Calculated properties

Calculations on the (10-10) facet of ThAl3 (space group P6_3/mmc) with r²SCAN yield a WF of 3.09 eV.